{"compound": "In-Ga-O in the amorphous phase (In:Ga at. ratio 1:5)", "system": "Ga atom (neighbours O at 1.93, 1.97, 1.98 and 2.00 Å; H at 1.62 Å; nearest metal Ga at 2.99 Å; 1.62 Å from the defect) at an O vacancy with one H 3.2 Å away (charge -1; as H on metal; the missing O was bonded to 3 Ga; the metals nearest to the vacant site are Ga at 1.6 Å, In at 1.8 Å, Ga at 2.1 Å, Ga at 3.1 Å and Ga at 3.4 Å)", "method": "LAK on r²SCAN geometries", "remark": "such values missed their lab check; a learned potential made the glass; metals trap two of the electrons, and in HSE06 such forms are almost never as stable as charge +1", "C_Q(⁷¹Ga) [MHz]": -8.6, "EFG asymmetry parameter η": 0.36}
{"compound": "amorphous Ga-Zn oxide (Ga:Zn = 2:1)", "system": "Ga atom (neighbours O at 1.86, 1.87 and 1.98 Å; H at 1.54 Å; nearest metal Ga at 2.83 Å; 1.54 Å from the defect) at interstitial H (charge -1; as H on metal; nearest metals Ga at 1.5 Å, Ga at 3.3 Å, Zn at 3.3 Å, Ga at 3.3 Å and Ga at 3.4 Å)", "method": "r²SCAN", "remark": "such values missed their lab check; a learned potential made the glass; usually not the lowest form at this charge; includes a lasting rearrangement of the glass", "C_Q(⁷¹Ga) [MHz]": -33.2, "EFG asymmetry parameter η": 0.80}
{"compound": "amorphous Ga2O3", "system": "Ga atom (bonded to 4 O; 2.81 Å from the defect) at interstitial H (charge +1; as a hydroxyl; nearest metals Ga at 2.4 Å, Ga at 2.4 Å, Ga at 2.8 Å, Ga at 3.0 Å and Ga at 3.3 Å)", "method": "HSE06 on r²SCAN geometries", "remark": "such values missed their lab check; a learned potential made the glass; the sign means little, as η is near 1", "C_Q(⁷¹Ga) [MHz]": -7.5}
{"compound": "Ga-Zn-O in the amorphous phase (Ga:Zn at. ratio 5:1)", "system": "Ga atom (bonded to 4 O at 1.82 to 1.92 Å) (the 2nd highest in coupling of 3 such), quenched sample no. 6, free of defects", "method": "LAK on r²SCAN geometries", "remark": "such values missed their lab check; a learned potential made the glass", "C_Q(⁷¹Ga) [MHz]": -14.0}
{"compound": "Ga-Zn-O in the amorphous phase (Ga:Zn at. ratio 1:1)", "system": "Ga atom (bonded to 4 O at 1.83 to 1.90 Å), quenched sample no. 8, free of defects", "method": "LAK on r²SCAN geometries", "remark": "such values missed their lab check; a learned potential made the glass; the sign means little, as η is near 1", "C_Q(⁷¹Ga) [MHz]": 13.6}